First-principles data

When ScGaO₃ (No. 60) is calculated with DFT-r2SCAN, the formation energy is -2.93 eV/atom.

When BAsO3 (P213) is calculated with DFT-r2SCAN, the formation energy is -1.89 eV/atom.

When Au₂SnSb (No. 59) is calculated with DFT-r2SCAN, the formation energy is -0.06 eV/atom.

When Zn₂GaAs₅ (No. 121) (nonmagnetic calculation) is calculated with DFT-r2SCAN, the formation energy is -0.21 eV/atom.

We ran DFT-r2SCAN on ZrTi4Mo (P-3m1) and found that its formation energy is 0.06 eV/atom.

When CdHfF₆ (No. 225) is calculated with DFT-r2SCAN, the formation energy is -3.48 eV/atom.

When Fe4B6O13 (I-42m) is calculated with DFT-HSE06, the formation energy is -2.24 eV/atom.

When NaCa₂ScO₄ (No. 65) is calculated with DFT-r2SCAN, the formation energy is -3.16 eV/atom.

When Ti2Mo2N3 (I4/mmm) is calculated with DFT-r2SCAN, the formation energy is -1.19 eV/atom.

We ran DFT-r2SCAN on Li₂In₃Si₂Sb (No. 44) and found that its formation energy is -0.20 eV/atom.

We ran DFT-r2SCAN on Fe7Co2 (P-3m1) and found that its formation energy is -0.11 eV/atom.

When TiAgAu3 (Cm) is calculated with DFT (LDA), the formation energy is -0.30 eV/atom.